Computed values

With r2SCAN on rescaled PBEsol geometries, we obtain for an isolated [2-1-10] nanowire with a diameter of 0.61 nm, made of Co (P6_3/mmc) (temperature 300 K, axial current flow, 7 atoms in the 1D unit cell) (remark: not checked against measurements) a ballistic Landauer conductance at μ − EF = -0.2 eV of 4.95 G₀, a ballistic Landauer conductance at μ − EF = -0.1 eV of 5.13 G₀, a ballistic Landauer conductance at μ − EF = +0.1 eV of 5.60 G₀ and a ballistic Landauer conductance at μ − EF = +0.2 eV of 5.92 G₀. Calculations on the reaction CH3CHCH2* → CH3CHCH* + H* on Co/Si-terminated CoSi(100) with harmonic transition-state theory on RPBE//rev-vdW-DF2 yield a log10 of the forward rate constant in s⁻¹ at 200 °C of 2.7, a log10 of the forward rate constant in s⁻¹ at 300 °C of 4.4, a log10 of the forward rate constant in s⁻¹ at 400 °C of 5.6, a log10(k_rev/s⁻¹) at 300 °C, per site at unit coverages of 5.2 and a log10 of the reactive sticking probability at 300 °C of -9.2. Calculations on a N-on-O substitution (NO) in B4 ZnO (q = -1, defect density 1×10²⁰ cm⁻³, without phonon-carrier scattering, orientational average) with r2SCAN + T-matrix and Boltzmann transport (remark: this method missed its lab check on dopants that give free carriers) yield a κ_lat at 300 K with the defects modeled as pure mass disorder of 48.1 W/(m·K). With a collision-limit estimate on CCSD(T)//PBE0-D3(BJ), we obtain for the gas-phase reaction Hf(tBu)(OMe)3 → Hf(OMe)3 + tBu (remark: not checked against measurements) an upper-limit estimate of log10(k∞ / s⁻¹) at T = 200 °C of -8.8, an upper-limit estimate of log10(k∞ / s⁻¹) at T = 300 °C of -3.5 and an upper-limit estimate of log10(k∞ / s⁻¹) at T = 400 °C of 0.2.